DFT results

Formula & Case & Theory & Remark & Result \\
\hline
bixbyite-phase In$_{2}$O$_{3}$(111) after hydroxylation, with 3.4 OH/nm² in bridging positions & surface O atom (bonded to H and In, and to Ga of the adsorbate; 0.8 Å above the adsorbate-free surface's top heavy atom) beside the adsorbed product of the step O-H* + GaEt3 → O-GaEt2* + C2H6, coverage 0.56 per nm² & r²SCAN+rVV10 & the product may have lower forms & d(O–H) 0.96 angstrom; d(O–In) 2.18 angstrom; surface–adsorbate O–Ga bond length 1.97 angstrom \\
hydroxylated ZnO(10-10) surface of wurtzite with 3.0 terminal OH, 3.0 bridging OH and 3.0 H$_{2}$O molecules per nm² & surface O atom (bonded to H and 3 Zn; donating an H bond to O; 1.7 Å below the adsorbate-free surface's top heavy atom) beside reacted acetic acid (split into C2H3O2 (on Zn) and H (on O)), coverage 0.75 per nm² & r²SCAN+rVV10 & other products may be lower & d(O–H) 1.01 angstrom; smallest bonded O–Zn distance 1.97 angstrom; d$_{max}$(O–Zn) 2.06 angstrom; H···A contact length of the donated hydrogen bond (A = O) 1.61 angstrom \\
α-cristobalite SiO2(101) with 4.9 single silanols per nm² & surface O atom (bonded to H and Si, and to Ga of the adsorbate; donating an H bond to O; 0.1 Å below the adsorbate-free surface's top heavy atom) beside the adsorbed product of the step O-Ga(NMe2)2* + H → O-Ga(NMe2)(NMeCH2)* + H2 (earlier: Ga(NMe2)3 monomer binds at O-H and loses NMe2 as HNMe2), coverage 0.61 per nm² & r²SCAN+rVV10 & the product may have lower forms & d(O–H) 0.98 angstrom; d(O–Si) 1.68 angstrom; surface–adsorbate O–Ga bond length 2.08 angstrom; H···A contact length of the donated hydrogen bond (A = O) 2.17 angstrom \\
hydroxylated monoclinic ZrO2(-111), with 4.5 bridging OH per nm² & surface O atom (bonded to H and Zr, and to Hf of the adsorbate; 0.9 Å above the adsorbate-free surface's top heavy atom) beside intact adsorbed HfI4, coverage 0.75 per nm² & r²SCAN+rVV10 & a bond of the surface opens & d(O–H) 0.96 angstrom; d(O–Zr) 2.17 angstrom; surface–adsorbate O–Hf bond length 2.09 angstrom \\
B3 AlAs & oxygen–hydrogen complex (O$_{As}$–H$_{i}$), charge +2, Cs symmetry & HSE06 at r²SCAN's lattice & - & bond length r(O–H) at the defect centre (64-site cell, one-point Brillouin-zone sampling) 0.974 angstrom \\
clean Si$_{0.5}$Ge$_{0.5}$(100)-p(2×2) with buckled dimers & O atom (bonded to H and C, and to Si of the surface) of intact adsorbed EtOH, coverage 0.82 per nm² & r²SCAN+rVV10 & one random arrangement of the alloy & d(O–H) 0.98 angstrom; d(O–C) 1.48 angstrom; r(O_ads–Si_surf) 1.90 angstrom; z − z(top heavy atom of the adsorbate-free surface) 1.1 angstrom \\
hydroxyl-terminated hexagonal La$_{2}$O$_{3}$(0001) with a surface OH density of 10.0 nm⁻² & O atom (in AlClHO; bonded to H and Al; accepting an H bond from O) of the adsorbed product of the step O-AlMeCl* + H2O → O-AlCl(OH)* + CH4 (earlier: AlMe2Cl monomer binds at O-H and loses Me as CH4), coverage 0.83 per nm² & r²SCAN+rVV10 & one of several forms of this termination; the surface is metastable, as it has a lower form; the product may have lower forms & d(O–H) 0.96 angstrom; d(O–Al) 1.73 angstrom; H···acceptor distance of the hydrogen bond accepted from O 2.04 angstrom; z − z(top heavy atom of the adsorbate-free surface) 2.1 angstrom \\
NH$_{2}$/NH-terminated β-Si$_{3}$N$_{4}$(0001) with 6.0 NH$_{2}$ nm⁻² and 6.0 NH nm⁻² & O atom (in a molecule with no bond to the surface; bonded to H and C; accepting an H bond from N, donating an H bond to N) of intact adsorbed BuOH, coverage 0.67 per nm² & r²SCAN+rVV10 & - & d(O–H) 0.99 angstrom; d(O–C) 1.42 angstrom; H···acceptor distance of the hydrogen bond accepted from N 2.15 angstrom; H···A contact length of the donated hydrogen bond (A = N) 1.83 angstrom; z − z(top heavy atom of the adsorbate-free surface) 2.0 angstrom \\
amorphous HfO2 with 6.7 OH per nm² & surface O atom (bonded to H and 2 Hf, and to Ta of the adsorbate; 2.4 Å below the adsorbate-free surface's top heavy atom) beside intact adsorbed TaF5, coverage 0.84 per nm² & r²SCAN+rVV10 & one small patch, and a learned potential made the glass & d(O–H) 0.96 angstrom; smallest bonded O–Hf distance 2.25 angstrom; d$_{max}$(O–Hf) 2.42 angstrom; surface–adsorbate O–Ta bond length 2.10 angstrom \\
amorphous Al2O3 with 7.2 OH per nm² & O atom (bonded to H and C; accepting an H bond from O, donating 2 H bonds to O) of intact adsorbed 2,2,6,6-tetramethyl-3,5-heptanedione (enol), coverage 0.45 per nm² & r²SCAN+rVV10 & one small patch, and a learned potential made the glass; the surface is metastable, as it has a lower form & d(O–H) 1.00 angstrom; d(O–C) 1.31 angstrom; H···acceptor distance of the hydrogen bond accepted from O 1.96 angstrom; shortest donated H-bond distance d(H···O) 1.74 angstrom; z − z(top heavy atom of the adsorbate-free surface) -0.3 angstrom \\